{"compound": "zincite (OZn)", "system": "ruthenium replacing zinc (Ru_Zn), charge 0, spin 2, about Cs symmetry, nucleus: O with 4 Zn at 1.97 to 1.98 Å, 3.59 Å from the atom with the most spin", "method": "r²SCAN on HSE06 geometries", "¹⁷O quadrupolar coupling constant C_Q [MHz]": -0.27, "Voronoi atomic spin population ρ [electrons]": 0.005}
{"compound": "monoclinic HfO2", "system": "zirconium–hydrogen defect pair (Zr_Hf–H_i), charge 0, spin 1/2, about C1 symmetry, nucleus: O with 3 Hf at 2.13 to 2.26 Å and 1 Zr at 2.17 Å, 2.17 Å from the atom with the most spin", "method": "r²SCAN on HSE06 geometries", "remark": "this charge is never the stable one; the sign means little, as η is near 1", "¹⁷O quadrupolar coupling constant C_Q [MHz]": 0.48}
{"compound": "zircon (O4SiZr)", "system": "yttrium replacing zirconium (Y_Zr), charge 0, spin 1/2, about C1 symmetry, nucleus: O with 1 Si at 1.66 Å and 2 Zr at 2.13 to 2.83 Å, with the most spin", "method": "r²SCAN on HSE06 geometries", "remark": "the defect's images may have set the spin's place", "¹⁷O quadrupolar coupling constant C_Q [MHz]": -7.72, "Voronoi atomic spin population ρ [electrons]": 0.481}
{"compound": "cubic O3Y2", "space_group": "Ia-3, cubic", "system": "bismuth replacing yttrium (Bi_Y), charge -3, spin 1/2, on the Y site with 6 O at a mean 2.28 Å, about C1 symmetry, nucleus: O with 3 Y at 2.13 to 2.37 Å and 1 Bi at 2.41 Å, 2.41 Å from the atom with the most spin", "method": "r²SCAN on HSE06 geometries", "remark": "this charge is never the stable one", "¹⁷O quadrupolar coupling constant C_Q [MHz]": -2.64, "Voronoi atomic spin population ρ [electrons]": 0.078}
{"compound": "rutile O2Ti", "space_group": "P42/mnm, tetragonal", "system": "yttrium replacing titanium (Y_Ti), charge 0, spin 1/2, about C1 symmetry, nucleus: O with 3 Ti at 1.94 to 2.00 Å, 2.76 Å from the atom with the most spin", "method": "PBEsol on HSE06 geometries", "remark": "the sign means little, as η is near 1", "¹⁷O quadrupolar coupling constant C_Q [MHz]": 0.90}
{"compound": "monoclinic O2Zr", "space_group": "P21/c, monoclinic", "system": "osmium replacing zirconium (Os_Zr), charge -1, spin 1/2, about C1 symmetry, nucleus: O with 1 Os at 2.02 Å and 2 Zr at 2.04 to 2.09 Å, 2.02 Å from the atom with the most spin", "method": "r²SCAN on HSE06 geometries", "¹⁷O quadrupolar coupling constant C_Q [MHz]": -3.30, "Voronoi atomic spin population ρ [electrons]": 0.034}
{"compound": "alpha-Al2O3", "system": "rhodium replacing aluminum (Rh_Al), charge -1, spin 1/2, about C1 symmetry, nucleus: O with 3 Al at 1.78 to 1.93 Å and 1 Rh at 2.21 Å, 2.21 Å from the atom with the most spin", "method": "r²SCAN on HSE06 geometries", "¹⁷O quadrupolar coupling constant C_Q [MHz]": 2.21, "Voronoi atomic spin population ρ [electrons]": 0.100}
{"compound": "hexagonal La2O3", "system": "tin replacing lanthanum (Sn_La), charge 0, spin 1/2, about C3v symmetry, nucleus: O with 1 Sn at 2.09 Å and 3 La at 2.46 to 2.56 Å, 2.09 Å from the atom with the most spin, mean of 3 alike", "method": "r²SCAN on HSE06 geometries", "remark": "this charge is never the stable one", "¹⁷O quadrupolar coupling constant C_Q [MHz]": -3.88, "Voronoi atomic spin population ρ [electrons]": 0.118}
{"compound": "HfO4Zr", "space_group": "Pc, monoclinic", "system": "carbon–yttrium defect pair (C_O–Y_Zr), polar orthorhombic phase, Hf and Zr in alternate (001) planes, charge 0, spin 1/2, on the O site with 2 Hf and 1 Zr at a mean 2.11 Å, about C1 symmetry, nucleus: O with 1 Zr at 2.00 Å, 1 Hf at 2.05 Å and 1 Y at 2.28 Å, 2.81 Å from the atom with the most spin", "method": "r²SCAN on HSE06 geometries", "remark": "this charge is never the stable one", "¹⁷O quadrupolar coupling constant C_Q [MHz]": -1.10, "Voronoi atomic spin population ρ [electrons]": 0.019}
{"compound": "bixbyite In2O3", "space_group": "Ia-3, cubic", "system": "zinc–fluorine defect pair (Zn_In–F_i), charge -1, spin 1/2, on the In site with 6 O at a mean 2.18 Å, about C1 symmetry, nucleus: O with 3 In at 2.11 to 2.17 Å and 1 Zn at 2.28 Å, 2.63 Å from the atom with the most spin", "method": "HSE06", "remark": "the sign means little, as η is near 1", "¹⁷O quadrupolar coupling constant C_Q [MHz]": 1.41, "EFG asymmetry parameter η": 0.97}
{"compound": "monoclinic Ga2O3", "system": "calcium replacing gallium (Ca_Ga), charge 0, spin 1/2, on the Ga site with 6 O at a mean 2.00 Å, about C1 symmetry, nucleus: O with 3 Ga at 1.86 to 1.95 Å, 2.77 Å from the atom with the most spin", "method": "r²SCAN on HSE06 geometries", "¹⁷O quadrupolar coupling constant C_Q [MHz]": 6.21, "Voronoi atomic spin population ρ [electrons]": 0.054}
{"compound": "HfO4Si", "space_group": "I41/amd, tetragonal", "system": "nitrogen–nitrogen defect pair (N_O–N_O), charge +1, spin 1/2, about C1 symmetry, nucleus: O with 1 Si at 1.61 Å and 2 Hf at 2.13 to 2.30 Å, 2.83 Å from the atom with the most spin", "method": "HSE06", "remark": "a lower, rearranged state exists; the sign means little, as η is near 1", "¹⁷O quadrupolar coupling constant C_Q [MHz]": -2.86, "EFG asymmetry parameter η": 0.90}
{"compound": "B1 MgO", "system": "fluorine–fluorine defect pair (F_O–F_O), charge +1, spin 1/2, about D2h symmetry, nucleus: O with 6 Mg at 2.09 to 2.12 Å, 3.64 Å from the atom with the most spin, mean of 8 alike", "method": "HSE06", "remark": "this charge is never the stable one; the sign means little, as η is near 1", "¹⁷O quadrupolar coupling constant C_Q [MHz]": -0.19, "EFG asymmetry parameter η": 0.94}
{"compound": "rutile GeO2", "space_group": "P42/mnm, tetragonal", "system": "arsenic–vacancy defect pair (As_Ge–V_Ge), charge -2, spin 1/2, about C1 symmetry, nucleus: O with 2 Ge at 1.77 Å, 2.79 Å from the atom with the most spin", "method": "r²SCAN on HSE06 geometries", "remark": "the sign means little, as η is near 1", "¹⁷O quadrupolar coupling constant C_Q [MHz]": -6.58}
{"compound": "α-quartz O2Si", "space_group": "P3221, trigonal", "system": "germanium–zirconium defect pair (Ge_Si–Zr_Si), charge -1, spin 1/2, about C1 symmetry, nucleus: O with 2 Si at 1.61 to 1.62 Å, 3.2 Å from the atom with the most spin", "method": "r²SCAN on HSE06 geometries", "remark": "a lower, rearranged state exists", "¹⁷O quadrupolar coupling constant C_Q [MHz]": -5.51, "Voronoi atomic spin population ρ [electrons]": 0.016}
{"compound": "wurtzite AlN", "system": "oxygen–zirconium defect pair (O_N–Zr_Al), charge -1, spin 1/2, about Cs symmetry, nucleus: O with 3 Al at 1.78 to 1.96 Å and 1 Zr at 2.11 Å, part of the defect, 2.11 Å from the atom with the most spin", "method": "HSE06", "remark": "the sign means little, as η is near 1", "¹⁷O quadrupolar coupling constant C_Q [MHz]": -2.56, "EFG asymmetry parameter η": 1}